AuLa2Sb4 [No. 115]; PBEsol; magnetic moment per atom 0.0 μB/atom
NbSe2Br2 [No. 12]; r²SCAN+D4; magnetic moment per atom 0.0 μB/atom
Al8Hg6PbTe20 [No. 82]; r2SCAN; magnetic moment per atom 0.0 μB/atom
K2VSbSe2S3 [P21/m]; optB86b-vdW; magnetic moment per atom 0.0 μB/atom